Calculated properties

Compound & Symmetry & Functional & Calculated band gap [eV] & lab value \\
\hline
NaMgAl₁₃Te₂₀ & P1, triclinic & DD-RSH-CAM with spin-orbit coupling & 2.51 & - \\
Lu₄Hf₃Se₁₂ & C2/m, monoclinic & HSE06 & 1.71 & - \\
BaHf(BO₃)₂ & R-3c, rhombohedral & DD-r²SCANH with spin-orbit coupling & 8.36 & - \\
PbCdS2 & Fd-3m & r²SCAN+rVV10 & 1.52 & - \\
LaSbSiO₆ & P312, trigonal & evGW0 & 7.18 & - \\
BaSr3Be4F16 & P1 & r2SCAN & 8.56 & - \\
Ba₄Hf₃O₉F₂ & P4/nmm, tetragonal & HSE06 & 4.87 & - \\
Ba₃Ca₂Si₂N₆ & C2/c, monoclinic & HSE06 & 2.63 & - \\
NiPdP₄ & P2/c, monoclinic & HSE06 & 0.55 & - \\
WO(PO4)F & Cmcm & HSE06+D3 & 4.60 & - \\
half-Heusler ThPtSn & - & r2SCAN & 0.87 & - \\
MgSc₄Al₆O₁₆ & Cm, monoclinic & DD-r²SCANH & 7.68 & - \\
CuAu₃ & I-43m, cubic & r2SCAN & 0.00 & CuAu3 (ordered L1_2, Pm-3m): band gap 0 eV (metallic, no gap) \\
Pb₂YTaO₆ & C2/c, monoclinic & G0W0 with spin-orbit coupling & 3.74 & - \\
zinc-blende GeSi & F-43m & HSE06 & 1.08 & Si0.5Ge0.5 (alloy, amorphous): optical gap 1.45 eV (film, hydrogenated a-Si,Ge:H, about 50 at.% Ge, glow discharge, Tauc plot) \\
Zn₃Al₂Ge₃As₈ & I-43m, cubic & HSE06 & 0.92 & - \\